Calculated properties

compound  symmetry  system  functional  remark  result
ordered Hf0.5Zr0.5O2  Cmmm, no. 65  Er on the Hf site  HSE06 hybrid DFT  a lower state may be missing; a charge may not be stable; not checked against measurements  emission FWHM at room temperature for electron capture in charge state 0 0.73 eV
clean amorphous InGaZnO4  -  Cl atom (in Cl5Si2; bonded to Si, and to Zn of the surface) of reacted Si2Cl6 (split into Cl5Si2 (on O and Zn) and Cl (on Ga)), adsorbed at an areal density of 0.86/nm²  r2SCAN+rVV10  one small patch, and a learned potential made the glass; other products may be lower  internuclear distance of the chlorine-silicon bond 2.14 Å; chlorine–zinc bond distance to the surface 2.48 Å; Δz above the uppermost heavy atom of the adsorbate-free surface 0.6 Å
gaseous SiCpH⁺  -  doublet, cation of: (cyclopentadienyl)hydridosilicon  ωB97X-D3(BJ)  -  shortest Si–C bond length (central atom to ligand) 2.068 Å; longest Si(center)–C(ligand) distance 2.259 Å; center–ligand internuclear distance R(Si–H) 1.524 Å; θ(Cp-Si-H) 132 degrees
gas-phase reaction e + SiHCl → SiH + Cl⁺ + 2e  -  -  r2SCAN-D4//ωB97X-D3(BJ)  not checked against measurements  thermodynamic threshold (T = 0 K) 17.43 eV
loss of H⁻ from CH2OH on gas-phase electron attachment to leave neutral HCHO  -  parent molecule: hydroxymethyl radical  r2SCAN-D4//ωB97X-D3(BJ)  not checked against measurements  thermodynamic threshold (T = 0 K) 0.74 eV
Mo  Im-3m, no. 229  freestanding 0.22 nm thick membrane with (110) surface orientation, made, conduction along [1-1-1] at 300 K, thickness of 1 atomic plane  PBEsol on rescaled r2SCAN geometries  not checked against measurements; the relaxation wasn't fully converged; functionals differ widely on its moments  Sharvin conductance per unit width with E_F shifted by -0.2 eV 10.0 G₀/nm; Sharvin conductance per unit width with E_F shifted by -0.1 eV 10.6 G₀/nm; Sharvin conductance per unit width with E_F shifted by +0.1 eV 11.0 G₀/nm; Sharvin conductance per unit width with E_F shifted by +0.2 eV 11.2 G₀/nm
bare Co(0001)  -  ordered monolayer of the carboxylic acid C9H18O2 (R-COOH → RCOO* + ½ H2, R = octyl)  BEEF-vdW on rev-vdW-DF2 geometries  this kind of calculation missed its lab check  SAM packing density with the lowest energy per adsorbate (3.81 vs 4.76 vs 5.44) 3.81 molecules/nm²
ReBe2  P63/mmc  -  PBEsol + Boltzmann transport  the same calculation in r2SCAN missed its lab check  electron-phonon resistivity at 673 K along [100] 42.1 uOhm cm; electron-phonon resistivity at 673 K along [001] 28.7 uOhm cm; direction-averaged phonon-limited resistivity at 673 K 36.4 uOhm cm
a free-standing (011) film of 8 cation layers cut from monoclinic (P21/c) HfO2  -  with 1 × (O added as a peroxide) on each face per 37 Å² cell  r2SCAN+rVV10  the same calculation in HSE06 missed its lab check; the k-mesh can miss a band edge  bulk-referenced ionization potential (average of the two surfaces) 7.69 eV
InAs  -  F interstitial, q = -1  DFT (PBEsol)  -  F–In distance to the 3 nearest In neighbors 2.45 Å; F–In distance (4th nearest In atom) 2.47 Å; F–As distance to the 6 nearest As neighbors 3.14 Å
Rh  Fm-3m, no. 225  pure shear stress on the (001) plane in the [100] direction  DFT (PBEsol)  the same calculation in r2SCAN missed its lab check  theoretical strength in shear τ_th (first local maximum of the Cauchy stress) 20.8 GPa
non-crystalline SiO2 with 4.1 surface OH groups per square nanometer  -  diethyl sulfide adsorbed, 1.45 nm² periodic slab model  transition-state theory on rev-vdW-DF2//r2SCAN+rVV10  not checked against measurements; one patch of a glass that a learned potential made; the slab has a lower form  Arrhenius desorption activation energy of the intact molecule at 250 °C 0.85 eV; log10 of the rate coefficient for molecular desorption in s⁻¹ at 150 °C 5.9; log10 of the rate coefficient for molecular desorption in s⁻¹ at 250 °C 7.8; log10 of the rate coefficient for molecular desorption in s⁻¹ at 350 °C 9.1; log10 of the rate coefficient for molecular desorption in s⁻¹ at 450 °C 10.1
gaseous CrOCl  -  name: chlorooxochromium  ωB97X-D3(BJ)  -  vibrational wavenumber in the harmonic approximation (mode 1 out of 3, lowest first) 139 cm^-1; vibrational wavenumber in the harmonic approximation (mode 2 out of 3, lowest first) 431 cm^-1; vibrational wavenumber in the harmonic approximation (mode 3 out of 3, lowest first) 1019 cm^-1
isolated neutral Cd–Bi diatomic system  -  lowest state found, referenced to the free atoms  scalar-relativistic Hartree-Fock  not checked against measurements; lacks spin-orbit coupling, which matters here  pair potential V(r) at r = 1.2 Å 150.7 eV; pair potential V(r) at r = 1.3 Å 98.85 eV; pair potential V(r) at r = 1.4 Å 65.37 eV; pair potential V(r) at r = 1.5 Å 43.63 eV; pair potential V(r) at r = 1.6 Å 29.46 eV; pair potential V(r) at r = 1.8 Å 13.89 eV
Cu2O(100) with bridging OH at an areal density of 5.6/nm², standing in for copper's native oxide  -  reaction O-H* + MoCp2H2 → O-MoH(C5H5)2* + H2 (MoCp2H2 = bis(cyclopentadienyl)dihydridomolybdenum), supercell area 1.43 nm², p_gas = 10 Pa  transition-state theory on r2SCAN+rVV10  this method missed its lab check on sticking probabilities; a higher saddle may lie on the way; an unconfirmed saddle; with estimated vibrations  log10(r_net / s⁻¹) per site at 150 °C, competing reactions neglected -14.7; log10(r_net / s⁻¹) per site at 250 °C, competing reactions neglected -12.1; log10(r_net / s⁻¹) per site at 350 °C, competing reactions neglected -10.3; log10(r_net / s⁻¹) per site at 450 °C, competing reactions neglected -8.9
amorphous oxide with a metal composition of In:Ga:Zn = 2:2:1  -  O atom (bonded to 1 In, 2 Ga and 1 Zn; to 1 In and 2 Ga without the defect; 3.47 Å from the defect) at interstitial H (charge +1; as a hydroxyl; nearest metals Ga at 2.4 Å, In at 2.5 Å, Ga at 2.5 Å, Zn at 2.6 Å and Ga at 2.9 Å)  r2SCAN meta-GGA  such values missed their lab check; a learned potential made the glass  C_Q(¹⁷O) -3.85 MHz; η_Q 0.51
hydroxylated monoclinic ZrO2(-111), with 4.5 bridging OH per nm²  -  reaction [C4H9S]* + MoCl5 → Cl* + [C4H9S]MoCl4 at a full inhibitor layer of butanethiol (bound by BuSH + OH* → C4H9S* + H2O; 3.0 per nm²), less one molecule per cell,, 1.33 nm² cell  rev-vdW-DF2//r2SCAN+rVV10  not checked against measurements; in the adsorbed product the ligand only bridges to the surface  reaction energy before product desorption, relative to the separated reactants -1.95 eV
amorphous In-Ga-Zn oxide (In:Ga:Zn = 2:1:1)  -  Zn atom (bonded to 4 O; 3.22 Å from the defect) at an O vacancy holding two H (charge 0; as two H on metals; the missing O was bonded to 2 In and 2 Zn; nearest metals Zn at 2.0 Å, In at 2.1 Å, In at 2.2 Å, Zn at 2.5 Å and Zn at 3.4 Å)  r2SCAN meta-GGA  such values missed their lab check; a learned potential made the glass  nuclear quadrupole coupling constant C_Q of ⁶⁷Zn 14.8 MHz; η_Q 0.52
gas-phase dissociative ionization e⁻ + Ta(O)Me2 → Ta(O)Me + CH3⁺ + 2 e⁻  -  -  r2SCAN-D4//ωB97X-D3(BJ)  not checked against measurements  thermodynamic threshold (T = 0 K) 13.41 eV
isolated zinc atom on a free-standing hexagonal BN monolayer with a single boron vacancy  -  at the energy maximum along the penetration reaction coordinate  r2SCAN+rVV10  -  perpendicular distance from the mid-plane of the sheet 0.00 Å; Bader charge of Zn 1.20 e; Hirshfeld-partitioned spin magnetization on Zn 0.19 μB; net magnetic moment (spin) 1 μB; nearest-neighbour Zn–N distance 1.77 Å; energy penalty for distorting the sheet 0.63 eV
polar orthorhombic (Pca21) HfO2 with Al on 12.5% of the cation sites and Ta on 12.5% of the cation sites  -  stress-free, one quasi-random Hf24Al4Ta4O64 cell, single domain, axis 1 the long one and 3 along the polarization as counted from fluorite  DFT-LDA  not checked against measurements  C11 329 GPa; C22 385 GPa; C33 388 GPa; C23 130 GPa; C13 91 GPa; C12 123 GPa
SiHBr3 adsorbed on Si-terminated Mo3Si(110)  -  -  rev-vdW-DF2  some starts fell apart, so it may be short-lived  change in zero-point vibrational energy (ZPVE) upon adsorption 0.01 eV; net Bader charge of the adsorbate -0.01 e; Δφ on adsorption at 1.35 nm² per adsorbate -0.47 eV; largest harmonic frequency of the adsorbed species 2197 cm^-1
ZrSi2  Cmcm, no. 63  Si vacancy defect  RPBE  the same calculation in r2SCAN missed its lab check on diffusion in compounds  migration barrier along the a axis 1.18 eV; Q_a (E_f + E_m), stoichiometric crystal at 300 °C 2.20 eV; migration energy along a, referenced to the lowest-energy metastable state on the migration path 0.73 eV; activation energy for migration along [010] 1.50 eV; b-axis diffusion activation energy, E_f + E_m, stoichiometric crystal at 300 °C 2.52 eV; migration energy along the c axis 0.34 eV
GaMe3 adsorbed on fluorinated β-Ga2O3(010), with 2.9 terminal F and 8.7 bridging F per nm²  -  coverage 0.73 per nm², reacted: split into GaC2H6 (on F) and CH3 (on Ga), 1 Ga-C bond opened  RPBE-D3//r2SCAN+rVV10  not checked against measurements; the surface is metastable, as it has a lower form; other products may be lower  E_ads for reactive adsorption from the gas phase (negative if exothermic) -2.20 eV